Simulation summary

When a surface Zr atom (bonded to 6 O, and to O of the adsorbate; 1.8 Å below the adsorbate-free surface's top heavy atom) beside the adsorbed product of the step OH* + MeSO3H → O3SMe* + H2O on hydroxylated (-111) surface of monoclinic ZrO2 with 4.5 bridging OH groups per nm² (coverage 0.75 per nm²) is calculated with HSE06 ΔSCF on r²SCAN+rVV10 geometries (remark: its lab check passed, but had no case like this; the product may have lower forms; less sure for a transition metal in a compound), the Zr 3d5/2 core-level shift with respect to the substrate line is 0.25 eV.